Computed values

When the band of the symmetric C-H stretch of CH2 bonded to C and N (one mode per cell) at the reacting site after the step Hf(NEtMe)4 → Hf(NEtMe)3* + NEtMe* on bare β-Si3N4(0001) (1.5 nm² cell) is calculated with r2SCAN+rVV10 (remark: not checked against measurements; the product may have lower forms), the IR intensity per cell with the field normal to the surface is 3.8 km/mol.

We ran HSE06 on r2SCAN geometries on an O atom (bonded to 2 In, 1 Ga and 1 Zn; 3.03 Å from the defect) at an O vacancy holding one H (charge -1; as H on metal; the missing O was bonded to 1 In, 1 Ga and 2 Zn; nearest metals Ga at 1.7 Å, Zn at 1.9 Å, In at 2.4 Å, Zn at 2.5 Å and Ga at 3.5 Å) in a-InGaZnO₄ obtained at a quenching rate of 3 K ps⁻¹ (remark: such values missed their lab check; a learned potential made the glass; it may ionize in a larger cell; metals trap two of the electrons, and in HSE06 such forms are almost never as stable as charge +1) and found that its ¹⁷O quadrupole coupling constant (C_Q) is -2.21 MHz.

We ran r2SCAN-D4/SMD//B3LYP-D4 on the H₃O⁺-assisted aqueous reaction of HF with the low-k SiOCH model cluster Si(OSiH₃)(CH₃)₂-OSiH₃ that breaks the Si–O bond (direct mechanism with no adduct intermediate, 3 additional explicit waters, preformed etchant complex at 1 mol/L) (remark: this method missed its lab check) and found that its complexation free energy at 25 °C (reactant complex minus separated reactants) is 30.9 kJ mol⁻¹, its free-energy barrier from the separated reactants at 25 °C for forming Si–F and breaking Si–O with 3 H transfers is 77.9 kJ mol⁻¹ and its ΔGPC relative to isolated reactants (T = 25 °C) is 13.7 kJ mol⁻¹.

When F at the Mo Σ3 (112) symmetric tilt GB with [1-10] tilt axis (bcc) (1 solute atom per 0.73 nm²) is calculated with RPBE (remark: only its sign in r2SCAN was checked against measurements), the Rice-Wang change in work of separation per solute atom, solute at its most stable site on either fracture surface (negative if embrittling) is -5.14 eV.

When chain-C6 adsorbed on Al/Sc-terminated Al3Sc(111) (chain-C6: a chain of bare carbon atoms) is calculated with r2SCAN+rVV10//rev-vdW-DF2 (remark: the same calculation in rev-vdW-DF2 missed its lab check), the formation energy referenced to gas-phase CH₄ and H₂ is 11.26 eV.

When an Al atom (bonded to 4 O at 1.71 to 1.85 Å; 4.4 Å into the amorphous Al2O3 from the interface) in a stack of Al2O3 on In-terminated InAs(001) is calculated with HSE06 ΔSCF (remark: atoms' shifts narrowly missed their lab check; one small model of the interface; the frozen core made Al's shifts 12% off in test molecules), the EB − ⟨EB⟩ for Al 2p (average taken inside the amorphous Al₂O₃) is 0.41 eV.

When BN* + * → B* + N* on Co/Si-terminated CoSi(100), with * a surface site is calculated with r2SCAN+rVV10//rev-vdW-DF2 (remark: the same calculation in rev-vdW-DF2 missed its lab check; the saddle has no imaginary mode on a rigid slab; the slab's lower magnetic state isn't used), the activation barrier relative to the adsorbed reactant is 1.78 eV.

We ran B2GP-PLYP-D3(BJ)//ωB97X-D3(BJ) on the gas-phase dissociative ionization e⁻ + Ru(Me-amd)(CO)2 → Ru(Me-amd)(CO) + CO⁺ + 2 e⁻ (Me-amd: N,N'-dimethylacetamidinato) (remark: not checked against measurements) and found that its thermochemical threshold at 0 K is 16.51 eV.

We ran DFT (PBEsol) on Sr-doped tetragonal (P42/nmc) ZrO₂ with Sr on 3.12% of cation sites and compensating vacancies on 1.56% of O sites (lattice-matched to the polar phase's (111) plane under -3% biaxial strain, own minimum-energy orientation, cation disorder from a single Zr₃₁SrO₆₃ SQS) (remark: not checked against measurements; the tetragonal cell is distorted, and is tetragonal only on average) and found that its shortest pseudocubic lattice parameter is 5.125 Å, its intermediate pseudo-cubic cell parameter is 5.130 Å and its max(apc, bpc, cpc) is 5.265 Å.

When the reaction Rh(cod)Cp(g) + 1/4 CH3CH2OH(g) → Rh(s) + cod(g) + CpH(g) + 1/4 CH2CO(g) (cod: 1,5-cyclooctadiene) is calculated with CCSD(T) with measured sublimation enthalpies, the enthalpy of reaction at 298 K is 0.84 eV.

When the elementary step Al(C₂H₅)₃F* → Al(C₂H₅)₃* + F* on the Al-terminated (110) surface of γ-TiAl is calculated with RPBE//rev-vdW-DF2 (remark: this method puts whole depositions too far uphill), the reaction energy E_rxn, non-interacting separate adsorbates is 0.69 eV.

We ran DD-r2SCAN on substitutional nitrogen on the oxygen site in β-Ga₂O₃ (O site, CN = 3 (Ga), d_avg = 1.91 Å, M = 0 μB (q = +3), 1 μB (q = +2), metastable at q = +3) (remark: one charge is never the lowest (negative U); a lower electronic state was found) and found that its mass-weighted atomic displacement between the relaxed +3 and +2 charge states is 3.09 amu^½ Å and its maximum ionic displacement between the +3 and +2 charge states is 0.23 Å.